Calculated properties

At the DFT-r2SCAN level, the Li-Al compound Li3Al4 (P-4m2) shows a mass density of 1.74 g cm⁻³, a cohesive energy per atom of 2.85 eV atom⁻¹ and a N(EF) of 0.219 per eV per atom.
According to DFT-r2SCAN, Lu2Cu2SeS3 (P3m1) has a mass density of 6.78 g cm⁻³, a signed distance to the hull of all other phases (positive above) of 16 meV atom⁻¹ and a cohesive energy per atom of 4.98 eV atom⁻¹.
According to DFT-r2SCAN, Pr2Sn2O7 (Fd-3m) has a mass density of 6.91 g cm⁻³ and a signed distance to the hull of all other phases (positive above) of -127 meV atom⁻¹.
At the r²SCAN+rVV10 level, the barium lanthanum phosphide Ba3LaP3 (R3c) shows a mass density of 4.90 g cm⁻³, a signed distance to the hull of all other phases (positive above) of -17 meV atom⁻¹ and a cohesive energy per atom of 4.51 eV atom⁻¹.
At the DFT-r2SCAN level, the Zr-Ru-Pb compound Zr6RuPb2 (P-62m) shows a mass density of 8.74 g cm⁻³, a signed distance to the hull of all other phases (positive above) of 19 meV atom⁻¹, a cohesive energy per atom of 5.48 eV atom⁻¹ and a N(EF) of 1.15 per eV per atom.
At the DFT-r2SCAN level, CaPtAl (Cmcm) shows a mass density of 7.14 g cm⁻³, a signed distance to the hull of all other phases (positive above) of 62 meV atom⁻¹, a cohesive energy per atom of 4.76 eV atom⁻¹ and a N(EF) of 0.46 per eV per atom.
At the r²SCAN+rVV10 level, NbI2Cl3 (Pmmn) shows a mass density of 3.45 g cm⁻³, a signed distance to the hull of all other phases (positive above) of 58 meV atom⁻¹ and a cohesive energy per atom of 3.37 eV atom⁻¹.
At the DFT-r2SCAN level, the thallium silver titanium telluride TlAgTiTe3 (P21/m) shows a mass density of 7.12 g cm⁻³, a signed distance to the hull of all other phases (positive above) of 5 meV atom⁻¹ and a cohesive energy per atom of 3.28 eV atom⁻¹.
At the DFT-r2SCAN level, ordered Cs0.5Li2.5Sb (R-3m) shows a mass density of 3.50 g cm⁻³ and a cohesive energy per atom of 2.38 eV atom⁻¹.
According to DFT-r2SCAN, Li2IrGa3 (P-3m1) has a mass density of 8.33 g cm⁻³, a signed distance to the hull of all other phases (positive above) of 72 meV atom⁻¹, a cohesive energy per atom of 3.54 eV atom⁻¹ and a N(EF) of 0.34 per eV per atom.
At the r²SCAN+rVV10 level, the rubidium indium bromide RbIn4Br5 (P4) shows a mass density of 4.97 g cm⁻³, a signed distance to the hull of all other phases (positive above) of 45 meV atom⁻¹ and a cohesive energy per atom of 2.83 eV atom⁻¹.
According to DFT-PBE, the platinum aluminum silicide PtAlSi (Pnma) has a mass density of 8.32 g cm⁻³, a signed distance to the hull of all other phases (positive above) of -31 meV atom⁻¹, a cohesive energy per atom of 5.24 eV atom⁻¹ and a N(EF) of 0.29 per eV per atom.